Calculated properties

## pristine Si0.5Ge0.5(100) with buckled dimers in a p(2×2) arrangement, N atom (bonded to 2 C and Hf, and to Si of the surface; one of 2 alike) of intact adsorbed Hf(NMe2)4, surface coverage 0.82 nm⁻²
r2SCAN on r2SCAN+rVV10 geometries results
remark: one random arrangement of the alloy; a bond of the surface opens
Bader charge of N (ground state): -1.51 e
Bader charge of N (with the core hole, counting its charge): -1.34 e
adsorbate's gain of Bader electrons with the core hole (which overstates the charge transfer): 0.23

## clean m-HfO2(001), N atom (in C10H30N5Ta; bonded to 2 C and Ta, and to Hf of the surface; N-C 1.47 Å, N-Ta 2.32 Å, N-surface Hf 2.16 Å) of reacted Ta(NMe2)5 (split into C8H24N4Ta (on Hf and O) and C2H6N (on Hf)), surface coverage 0.95 nm⁻²
r2SCAN on r2SCAN+rVV10 geometries results
remark: the surface is metastable, as it has a lower form; includes a rearrangement of the slab; other products may be lower
Bader charge of N (ground state): -1.31 e
Bader charge of N (with the core hole, counting its charge): -1.22 e
adsorbate's gain of Bader electrons with the core hole (which overstates the charge transfer): 0.22

## Ru(0001) fully covered with fcc-site H, N atom (bonded to 3 C and Al) of intact adsorbed AlH3(NMe3), surface coverage 0.99 nm⁻²
r2SCAN on r2SCAN+rVV10 geometries results
remark: the hole is probably overscreened in this small cell
Bader charge of N (with the core hole, counting its charge): -1.19 e
adsorbate's gain of Bader electrons with the core hole (which overstates the charge transfer): 0.52

## W(110) (clean surface), N atom (in C12H30MoN4; bonded to 2 C and Mo, and to W of the surface) of reacted Mo(NtBu)2(NMe2)2 (split into C10H24MoN3 (on W) and C2H6N (on W)), surface coverage 0.67 nm⁻²
r2SCAN on r2SCAN+rVV10 geometries results
remark: other products may be lower
Bader charge of N (ground state): -1.21 e
Bader charge of N (with the core hole, counting its charge): -1.19 e
adsorbate's gain of Bader electrons with the core hole (which overstates the charge transfer): 0.64